{"formula": "the gas-phase ion-pair formation e⁻ + SiH(NH2) → Si(NH2)⁺ + H⁻ + e⁻", "xc": "r2SCAN-D4//ωB97X-D3(BJ)", "remark": "not checked against measurements", "minimum energy thermochemically required for the reaction at 0 K [eV]": 9.40}
{"formula": "(2×1)-reconstructed Si0.5Ge0.5(100) surface with each dimer atom capped by a single H", "case": "band of the Ge-H stretch of GeH bonded to Ge and two Si (one mode per cell) at the reacting site before the step Si-H* + HfCl4 → Si-HfCl3* + HCl, cell area 1.2 nm²", "xc": "rev-vdW-DF2", "remark": "not checked against measurements; one random arrangement of the alloy", "out-of-plane IR intensity per cell [km/mol]": 26}
{"formula": "otherwise bare GaN(10-10) surface under −3.0% biaxial strain", "case": "reaction CH3* + H* → CH4(g) (recombinative desorption) at two bonded surface atoms (Ga-CH3 and N-H), 1.24 nm² surface cell", "xc": "ωB97M-V//r2SCAN+rVV10", "remark": "not checked against measurements", "reaction energy to the separated products [eV]": 1.85, "ΔE_rxn (adsorbed products, before desorption) [eV]": 1.55, "desorption energy of the gas-phase product [eV]": 0.29}
{"formula": "the gas-phase dissociation SiH3I → SiH3 + I", "xc": "CCSD(T)//ωB97X-D3(BJ)", "remark": "not checked against measurements", "bond cleavage energy at 0 K [eV]": 3.07}
{"formula": "pristine W(110)", "case": "reaction MoOCl4 → MoOCl3* + Cl* at a full inhibitor layer of acetylacetone (enol) (bound by Hacac → C5H7O2* + ½ H2; 2.7 per nm²), less one molecule per cell,, 1.48 nm² surface unit cell, gas-phase pressure of 10 Pa", "xc": "transition-state theory on rev-vdW-DF2//r2SCAN+rVV10", "remark": "not checked against measurements; other bonds change too; the product can fall back, so it assumes a further step that takes 1 s; with estimated vibrations", "log10 of the site-normalized net reaction rate in s⁻¹ at 250 °C, with competing channels neglected": 1.6, "log10 of the site-normalized net reaction rate in s⁻¹ at 400 °C, with competing channels neglected": 1.3, "log10 of the site-normalized net reaction rate in s⁻¹ at 550 °C, with competing channels neglected": 1.0}
{"formula": "F in place of one Al atom in the top plane of the Al/Sc-terminated Al3Sc(111) surface", "case": "F relaxes off the site", "xc": "RPBE on rescaled rev-vdW-DF2 geometries", "remark": "the same calculation in rev-vdW-DF2 missed its lab check on pure metals", "E_sub (F from HF(g) − ½H2(g), Al to Al(s)) [eV]": -0.91, "ΔE_seg (this site minus the equivalent site at 4.9 Å depth) [eV]": -2.10}
{"formula": "gas-phase reaction MoCl5 + Si(OCH3)(OSiH3)3 → Mo(CH3O)Cl4 + SiCl(OSiH3)3", "case": "second reactant: a molecular model of a methoxy group; surface modeled: silica", "xc": "transition-state theory with Eckart tunneling on ωB97M-V//ωB97X-D3(BJ)", "remark": "not checked against measurements", "decadic logarithm of the reaction rate constant in cm³ per molecule per second at 100 °C in the high-pressure limit": -22.7, "decadic logarithm of the reaction rate constant in cm³ per molecule per second at 200 °C in the high-pressure limit": -21.7, "decadic logarithm of the reaction rate constant in cm³ per molecule per second at 300 °C in the high-pressure limit": -20.9, "decadic logarithm of the reaction rate constant in cm³ per molecule per second at 400 °C in the high-pressure limit": -20.4}
{"formula": "reaction C2* → 2 C* on Si-terminated MnP-type RhSi(011) (axes b < a < c)", "xc": "r2SCAN+rVV10//rev-vdW-DF2", "remark": "the same calculation in rev-vdW-DF2 missed its lab check; the surface itself rearranges", "forward barrier Ea,fwd, referenced to the adsorbed reactant [eV]": 3.04}
{"formula": "CH3CCH2 on the Al-terminated (110) surface of Al3Ti", "xc": "rev-vdW-DF2", "net adsorbate charge (Bader partitioning of the electron density) [e]": -0.98, "work function change upon adsorption at one adsorbate per 1.4 nm² [eV]": -0.25, "highest harmonic wavenumber of the adsorbate [cm^-1]": 3046}
{"formula": "(0001) surface of β-Si3N4 bearing 6.0 NH2 and 6.0 NH per square nanometer", "case": "band of the wag of SiH2 bonded to I and N (one mode per cell) at the reacting site after the step N-H* + SiH2I2 → N-SiH2I* + HI, cell area 1.5 nm²", "xc": "DFT (PBEsol)", "remark": "not checked against measurements; the product may have lower forms", "out-of-plane IR intensity per cell [km/mol]": 1.6}
{"formula": "polar dissociation of an isolated TeCl(NCO) molecule to TeCl⁺ and NCO⁻ by electron impact", "xc": "B2GP-PLYP-D3(BJ)//ωB97X-D3(BJ)", "remark": "not checked against measurements", "minimum energy thermochemically required for the reaction at 0 K [eV]": 7.79}
{"formula": "dissociation step *Ti(HF)(NH)F3 → *Ti(NH)F3 + *HF on the (100) facet of TiN terminated by both N and Ti", "xc": "r2SCAN+rVV10//rev-vdW-DF2", "remark": "the same calculation in rev-vdW-DF2 missed its lab check; freeing the products takes more than this barrier; a reactant or product has no intact minimum", "forward barrier Ea,fwd, referenced to the adsorbed reactant [eV]": 0.33}
{"formula": "amorphous SiO2 surface with an OH density of 4.1 nm⁻²", "case": "butyl(dimethylamino)dimethylsilane adsorbed, 1.45 nm² supercell", "xc": "r2SCAN+rVV10", "remark": "one patch of a glass that a learned potential made; the slab has a lower form", "adsorption-induced change in cell dipole moment, positive with the positive end outward [e Å]": 0.45, "zero-point correction to the adsorption energy, ΔE_ZPE [eV]": 0.03, "ΔS_ads^harm at 250 °C, 1 bar [J/(mol K)]": -222}
{"formula": "the gas-phase dissociation ScBr2(NH2) → ScBr2 + NH2", "xc": "CCSD(T)//ωB97X-D3(BJ)", "remark": "not checked against measurements", "bond cleavage energy at 0 K [eV]": 4.63}
{"formula": "Al substituting for Ni at the NiAl(110)/Ta-terminated WC-type TaN(0001) coincidence interface", "case": "one antisite atom per 1.51 nm², 13:20 coincidence of surface cells, 16.1° rotation, TaN strained by 1.5% and -0.6%", "xc": "r2SCAN meta-GGA", "remark": "not checked against measurements; an idealized interface, with no sites tried inside the TaN; the host has moments that may be an artifact; the conductor would break within itself first", "antisite free-surface segregation energy, NiAl fracture surface vs bulk NiAl substitutional site (negative if favourable) [eV]": -1.25}
{"formula": "amorphous In-Ga-O with In:Ga = 1:2", "case": "H atom (neighbours Ga at 1.55 Å (which has 3 O); nearest O at 2.81 and 2.82 Å) at an O vacancy holding two H (charge +1; as two H on metals; the missing O was bonded to 1 In and 2 Ga; nearest metals Ga at 1.8 Å, In at 2.4 Å, In at 3.1 Å, Ga at 3.3 Å and Ga at 3.4 Å)", "xc": "r2SCAN meta-GGA", "remark": "a learned potential made the glass; this form is never the stable one in HSE06", "site-projected s spin magnetisation (PAW sphere) [electrons]": 0.006}
{"formula": "InGaZnO4", "sg": "P2/m", "case": "point defect Hg_{Ga}, Ga and Zn ordered in rows, charge 0, spin 1/2, about Cs symmetry, nucleus: In with 6 O at 2.15 to 2.22 Å, 5.67 Å from the atom with the most spin, mean of 2 alike", "xc": "HSE06 hybrid DFT", "remark": "the isotropic part lacks core polarization", "Fermi contact hyperfine parameter a of ¹¹⁵In [MHz]": -27.6, "b(¹¹⁵In) (A∥ = a + 2b) [MHz]": 0.54}
{"formula": "bimolecular gas-phase exchange SnCl4 + BH3 → SnHCl3 + BH2Cl", "xc": "transition-state theory with Eckart tunneling on PBE0-D3(BJ)//ωB97X-D3(BJ)", "remark": "not checked against measurements; overstated, as the saddle lies below the reactants", "decadic logarithm of the reaction rate constant in cm³ per molecule per second at 100 °C in the high-pressure limit": -11.5, "decadic logarithm of the reaction rate constant in cm³ per molecule per second at 200 °C in the high-pressure limit": -11.8, "decadic logarithm of the reaction rate constant in cm³ per molecule per second at 300 °C in the high-pressure limit": -11.9, "decadic logarithm of the reaction rate constant in cm³ per molecule per second at 400 °C in the high-pressure limit": -11.9}
{"formula": "Ru(chd)(CO)3 adsorbed on Al-terminated RuAl(100) precovered with 14.9 Al per nm²", "case": "1.61 nm² cell, chd: 1,3-cyclohexadiene", "xc": "rev-vdW-DF2", "remark": "the surface itself rearranges; the layer is metastable", "shortest Ru–Al bond length between adsorbate and surface [angstrom]": 2.57, "shortest C–Al bond length between adsorbate and surface [angstrom]": 1.98, "shortest O–Al bond length between adsorbate and surface [angstrom]": 1.86, "maximum Ru–C bond distance in the adsorbate [angstrom]": 2.27, "maximum C-C bond length within the adsorbate [angstrom]": 1.54, "maximum C–O bond distance in the adsorbate [angstrom]": 1.56}
{"formula": "wz-AlN with a cation-site Gd concentration of 33.3%", "case": "(0001)-oriented film at -3% biaxial strain, single Al32Gd16N48 special quasirandom structure, monodomain", "xc": "r2SCAN meta-GGA", "remark": "not checked against measurements", "C11 [GPa]": 252, "C12 [GPa]": 133, "C13 [GPa]": 125, "C33 [GPa]": 285, "C44 [GPa]": 46}
{"formula": "zinc-blende BP", "case": "point defect C_{B}, net charge +1 per defect, number density 1 x 10^20/cm^3, scattering by free charge carriers excluded", "xc": "PBEsol (partly with r2SCAN force constants) + T-matrix and Boltzmann transport", "remark": "the same calculation in r2SCAN missed its lab check on dopants that give free carriers", "lattice contribution to thermal conductivity at 300 K including boundary scattering with Lb = 20 nm [W/mK]": 32.9, "lattice contribution to thermal conductivity at 300 K including boundary scattering with Lb = 100 nm [W/mK]": 100, "lattice contribution to thermal conductivity at 300 K including boundary scattering with Lb = 1000 nm [W/mK]": 262}
{"formula": "LaRu2Al2B", "sg": "P4/mmm", "case": "at the r2SCAN equilibrium geometry", "xc": "r2SCAN + SOC + Boltzmann transport with a constant mean free path", "remark": "the same calculation in r2SCAN missed its lab check", "apparent carrier conc. n_Hall at 295 K (from magnitude of avg. RH) [×10²² cm⁻³]": 0.980, "Hall mobility at 295 K divided by the mean free path in nm [cm² V⁻¹ s⁻¹]": 2.61}
{"formula": "alpha-Al2O3", "sg": "R-3c", "case": "point defect Zr_{Al}, defects of charge +1 at 1×10²⁰ cm⁻³, no scattering by free electrons or holes, mean over crystal directions", "xc": "r2SCAN + T-matrix and Boltzmann transport", "remark": "this method missed its lab check on dopants that give free carriers; the defect's scattering is probably a little low", "lattice thermal conductivity at 300 K with defect scattering from force-constant changes only [W/mK]": 32.2}
{"formula": "gas-phase reaction ZnMe(NHEt) → ZnHMe + HN=CHMe", "xc": "transition-state theory on ωB97M(2)//PBE0-D3(BJ)", "remark": "not checked against measurements", "log10 of the first-order rate coefficient at the high-pressure limit, in s⁻¹, at 200 °C": -6.1, "log10 of the first-order rate coefficient at the high-pressure limit, in s⁻¹, at 300 °C": -2.7, "log10 of the first-order rate coefficient at the high-pressure limit, in s⁻¹, at 400 °C": -0.3}